Calculations on ZrO2:Mg (Pca2₁, 6.25% cation-site substitution, 3.12% of O sites vacant for charge balance) ((001) film at 0% biaxial strain, one quasi-random Zr30Mg2O62 cell) with HSE06 on r²SCAN+rVV10 geometries (remark: not checked against measurements; the polar phase is strongly distorted) yield a computed band gap (counting any defect levels) of 5.4 eV.
With HSE06 on r²SCAN+rVV10 geometries, we obtain for Al0.83Sc0.17N in the flat-layer P6_3/mmc-type hexagonal structure (planarity imposed), 2.08% of cation sites occupied by Gd (stress-free, one quasi-random Al39Sc8GdN48 cell) (remark: this method missed its lab check; 4f levels left out) a computed band gap (counting any defect levels) of 3.4 eV.
Calculations on (Al, Li) co-doped anatase TiO2 (2 Al_Ti + 2 Li_i in 8 f.u.) (lowest arrangement found, stress-free, space group P-4m2) with DFT (PBEsol) (remark: not checked against measurements) yield a computed band gap of 1.9 eV.
With HSE06 on r²SCAN+rVV10 geometries, we obtain for ZrO2:In (Pca2₁, 6.25% cation-site substitution, 1.56% of O sites vacant for charge balance) (stress-free, one quasi-random Zr30In2O63 cell, uniform polarization reversal with oxygen crossing the cation planes, through Pbcm) a computed band gap (at the transition state) of 4.8 eV.
Calculations on Ge-alloyed polar Pca2₁ Hf0.5Zr0.5O2 with Ge on 6.25% of cation sites (clamped to the polar phase's (001) plane at +3% biaxial strain, in its own lowest orientation, one quasi-random Hf15Zr15Ge2O64 cell) with DFT-LDA (remark: not checked against measurements; the best-oriented polar phase is strongly distorted) yield a computed band gap (counting any defect levels) of 3.8 eV.
With HSE06 on r²SCAN+rVV10 geometries, we obtain for layered hexagonal (held flat) Al0.75Sc0.25N with Zn on 2.08% of the cation sites and O on 2.08% of the anion sites (stress-free, one quasi-random Al35Sc12ZnN47O cell) (remark: this method missed its lab check) a computed band gap (counting any defect levels) of 3.1 eV.
With DD-PBE0 on r²SCAN+rVV10 geometries, we obtain for anatase TiO2 with 2 Ga for Ti and 1 W for Ti in 16 formula units (lowest arrangement found, stress-free, space group P-4m2) (remark: not checked against measurements) a computed band gap of 3.7 eV.
With DFT (PBEsol), we obtain for Hf-substituted perovskite SrTiO3 (4 Hf on Ti sites per 8 formula units) (one quasi-random cell, stress-free, space group Cc) (remark: not checked against measurements) a computed band gap of 2.6 eV.